Computed values

crystal; space group; case; method; energy cost of the most favourable interchange of one indium atom and one tin atom [eV]
Tl2In10Sn3Te19; C2; elements: In and Sn; r2SCAN+rVV10; 0.89